When LaNiSb (space group F-43m) is calculated with derived from the RPA on a second structure type (on r²SCAN's orbitals), the absolute RPA energy difference from the ZrBeSi-type form is 21 meV per atom.